At the HSEsol level, the (001) surface of Ca2WO5 in C2 (10.7 Å film) shows a valence band maximum below the vacuum level of 6.40 eV.
According to DFT-HSE06, As substituting for Bi in Cs2LiBi in Cmcm (1 in 8) has a calculated largest energy gap near the Fermi level of 1.072 eV and a calculated gap between the highest occupied and lowest unoccupied levels of 1.072 eV.
At the DFT-PBEsol level, Zn$_2$AuSrGe in Fmm2 shows an a-axis lattice constant of 6.028 Å, a unit-cell edge length b of 6.061 Å, a cell length c of 10.96 Å, a mass per unit volume of 8.098 g/cm3, an average nearest-neighbor distance of 2.702 Å and an average distance from Sr to its 16 nearest neighbors of 3.379 Å.
According to DFT-HSE06, a (010)-oriented surface of SnNiCuAg in Ama2 (4.5-Å-thick slab) has a calculated E$_g$ of 0.00 eV.
According to DFT-PBEsol, the $\mathrm{Cu_{Co}}$ defect (next to 12 Co) in Cr23C6-type Co$_{23}$B$_6$ (1/23 substitution) has a DOS within ~0.4 eV of E$_F$ of 1.004 states/eV per atom, a spin polarization near the Fermi level of -52.39 %, a cell spin magnetic moment of 26.5 μ_B and a highest spin moment of any atom of 1.948 μ_B.
At the r2SCAN+D3(BJ) level, a nanosheet of InLiI$_4$O$_{12}$ in P-1 (1 monolayer) shows a valence band maximum below the vacuum level of 7.26 eV.
At the HSEsol level, a (100)-oriented surface of AlCu$_5$Pt$_4$ in P-1 (8.4-Å-thick slab) (remark: doubtful: it includes the strain energy of another functional's geometry) shows a surface energy of 2.02 J/m².
According to DFT-HSE06, Pb4Cd2TeSe5 in C2 has an average volume per atom of 28.2 Å^3/atom.